At the HSE06-D3(BJ)//r²SCAN+rVV10 level, the etch step (*Ge)3Ge(OH) + H2O(g) + NH3(g) → (*Ge)2Ge(OH)2 + *GeH + NH3(g) (H2O breaking the Ge-Ge back bond, with NH3 as the proton's relay) on H-terminated Ge(111) (one H per surface Ge atom) (in-plane cell area of 1.25 nm²) (remark: r2SCAN+rVV10 missed its lab check on barriers) shows an activation barrier (from the adsorbed state) of 2.68 eV, a transition-state energy (relative to the separated reactants) of 1.79 eV and a reverse barrier (from the adsorbed products) of 1.17 eV.
At the rev-vdW-DF2//r²SCAN+rVV10 level, the reaction H* + H* → H2(g) (recombinative desorption) at two top atoms that face each other across a trough (Ge-H and Ge-H) on Si(110) surface with H termination (surface supercell of 1.25 nm²) (remark: r2SCAN+rVV10 missed its lab check on barriers) shows an activation barrier of 1.69 eV and a reverse barrier (from the adsorbed products) of 0.12 eV.